Calculated properties

Formula & Space group & System & Method & Highest long-lived on-site d-electron moment in the paramagnetic (PM) phase [μB] & Highest instantaneous on-site magnetic moment of the d electrons [μB] \\
\hline
FeCo$_{2}$Si & P4/mmm & in the unit cell of FeCo$_{2}$Ga & PBEsol+DMFT & 2.438 & 2.668 \\
Fe$_{7}$Pd$_{2}$ & P$\bar{3}$m1 & - & PBEsol+DMFT & 2.420 & 2.683 \\